{"compound": "wurtzite AlN", "space_group": "P63mc", "system": "Hf on Al's site next to Zn on Al's site, charge -1, spin 1/2, about Cs symmetry, nucleus: Al with 4 N at 1.89 to 1.93 Å, 2.99 Å from the atom with the most spin, mean of 2 alike", "method": "DFT-HSE06", "remark": "the isotropic part lacks core polarization", "²⁷Al isotropic hyperfine coupling constant [MHz]": 10.3, "²⁷Al dipolar hyperfine coupling b (A_∥ = a_iso + 2b) [MHz]": 7.80}
{"compound": "alpha-alumina", "space_group": "R-3c", "system": "complex of Cl on the O site and Mg on the Al site, charge +1, spin 1/2, about C1 symmetry, nucleus: Al with 6 O at 1.82 to 2.03 Å, 1.86 Å from the atom with the most spin", "method": "PBEsol on HSE06 geometries", "remark": "this charge is never the stable one; the isotropic part lacks core polarization", "²⁷Al isotropic hyperfine coupling constant [MHz]": -18.7, "²⁷Al dipolar hyperfine coupling b (A_∥ = a_iso + 2b) [MHz]": 0.51}